First-principles data

| compound | symmetry | system | theory | remark | result |
|---|---|---|---|---|---|
| SiGe | P-3m1 | - | DFT-PBEsol | - | volume 21.7 Å³/atom |
| ordered Hf0.4Ti0.6N | C2/m | +2.25% uniaxial strain along [001], other dimensions held | DFT-r2SCAN | - | mean distance to the nearest neighbour 2.131 Å; shortest distance from Hf to its first shell of neighbours 2.147 Å; longest distance from Hf to its first shell of neighbours 2.282 Å |
| ordered Sn0.5Ge0.5 | F-43m | - | DFT (LDA) | doubtful | density of states within about 0.2 eV of the Fermi level 0.037 states/eV per atom |
| HgSnGeO | R3m | - | RPBE | - | computed band gap 0.00 eV |
| LuYAl2O6 | P-3m1 | - | AM05 | - | computed smallest direct gap 3.884 eV |
| BiSbIBr5 | - | 2D sheet, +1.5% biaxial strain in its plane | DFT (LDA) | - | energy relative to the unstrained cell 1.373 meV/atom; mean in-plane stress, positive in tension 0.248 N/m |
| IrPtSi2 | Pmn2_1 | - | PET-OMat-S (machine-learned potential) | - | formation energy -0.73 eV/atom |
| barium oxide (BaO) | P4/nmm | on the lattice of PbO | PBE+D3(BJ) | doubtful | hole mass (harmonic mean over directions) 1.508 m_e |
| Cu2InAlO4 | P-3m1 | - | DFT-PBE | - | bulk modulus 144 GPa |
| AlGaNP | Pm | +2.25% shear strain between [001] and [100] | DFT-PBE | - | lowest optical phonon at the zone centre (negative if imaginary) 58.52 cm⁻¹ |
| HfVS4 | P-4m2 | - | DFT-PBE | - | formation energy -1.02 eV/atom |
| sphalerite (zinc sulfide) | - | +4.5% shear strain between [110] and [001] | DFT-PBEsol | - | energy relative to the unstrained cell 5.909 meV/atom; shear stress 2.178 GPa |